Simulation summary

Calculations on tetragonal (P42/nmc) ZrO2 with Ba on 6.25% of the cation sites and Mo on 6.25% of the cation sites (stress-free, one quasi-random Zr28Ba2Mo2O64 cell) with r2SCAN+rVV10 (remark: this method missed its lab check; the monoclinic phase is strongly distorted) yield a ΔE relative to the monoclinic phase of -25.3 meV per formula unit.
With HSE06 on r2SCAN+rVV10 geometries, we obtain for gallium and phosphorus co-doped Hf₀.₅Zr₀.₅O₂, antipolar orthorhombic phase (Pbca), at 9.38% and 9.38% of cation sites, respectively (stress-free, one quasi-random Hf13Zr13Ga3P3O64 cell) (remark: not checked against measurements) a ΔE relative to the monoclinic phase of 190.6 meV per formula unit.